Task: estimate the LAK ΔSCF on r2SCAN geometries result for an O atom (of a hydroxyl; neighbours In at 2.13 Å (which has 5 O), In at 2.17 Å (6 O); H at 0.985 Å; 0.98 Å from the defect) at an O vacancy holding two H (charge 0; as one H on metal and a hydroxyl; the missing O was bonded to 3 In; nearest metals In at 2.0 Å, In at 2.1 Å, In at 2.3 Å, Zn at 3.0 Å and Zn at 3.2 Å) in amorphous InGaZnO4 (remark: a learned potential made the glass; it may ionize in a larger cell; includes a lasting rearrangement of the glass).
Answer: core-level O 1s binding-energy shift (relative to its element's mean in the defect-free film) 1.23 eV